r2SCAN shifted to the HSE06 gap gives TlPb4Sb3O13 (space group R3m) a refractive index perpendicular to the c axis at 589 nm of 2.33 and a refractive index n in the crystallographic c direction at λ = 589 nm of 2.32. r2SCAN+U predicts that monoclinic Mg$_2$MnSbO$_6$ (space group P2$_1$/m, no. 11) has a magnitude of C$_Q$(Sb) of 205 MHz and a highest-frequency Sb NQR line of 57.7 MHz. HSE06 predicts that monoclinic K$_3$NaHf$_2$O$_6$ (space group C2/m, no. 12) has a computed E$_g$ of 6.13 eV. r2SCAN gives the 121Sb Mössbauer spectrum of Zr5SiSb3 (space group P63/mcm) a Sb isomer shift relative to InSb of 1.83 mm/s, a quadrupole coupling eQV_zz at the Sb site of 3.38 mm/s, a principal EFG component V$_{zz}$ at the Sb site of 7.70 ×10²¹ V/m² and an EFG asymmetry parameter η at the Sb site of 1. r2SCAN+rVV10 predicts that monoclinic NpS$_2$Br$_2$ (space group C2/m, no. 12) has an effective mass of electrons of 18.00 m₀. r2SCAN+rVV10 gives trigonal RbKTiCl$_6$ (space group P312, no. 149) an E$_{hull}$ of 93 meV atom⁻¹, a cohesion energy of 3.69 eV atom⁻¹ and a density of 2.22 g cm⁻³. r2SCAN predicts that rhombohedral Sr$_3$YIr$_8$ (space group R3m, no. 160) has a Sr 4d partial density of states at the Fermi level per eV per Sr atom of 0.11, an Y 4d partial density of states at the Fermi level per eV per Y atom of 0.17 and an Ir 5d partial density of states at the Fermi level per eV per Ir atom of 0.96. r2SCAN predicts that monoclinic AgMg(SeO$_3$)$_2$ (space group C2/m, no. 12) has a site-averaged Ag spin moment (incl. induced contributions) of 1 Bohr magnetons. HSE06 predicts that tetragonal ZnFeGeO$_4$ (space group P4$_1$22, no. 91) has a max. abs. magnetic moment per Fe atom (within atomic spheres) of 3.34 Bohr magnetons. r2SCAN gives Ca3Mg2Al9 (space group Immm) a bulk modulus K of 56 GPa. r2SCAN gives cubic LaMgAgZn (space group F$\bar{4}$3m, no. 216) an interband part of Im ε(ω) at a photon energy of 0.5 eV of 48, an interband part of Im ε(ω) at a photon energy of 0.75 eV of 34, an interband part of Im ε(ω) at a photon energy of 1 eV of 27, an interband part of Im ε(ω) at a photon energy of 1.25 eV of 24, an interband part of Im ε(ω) at a photon energy of 1.5 eV of 31 and an interband part of Im ε(ω) at a photon energy of 2 eV of 14. r2SCAN predicts that BO3Pu (space group P2_1/m) has a formation enthalpy of -3.11 eV atom⁻¹.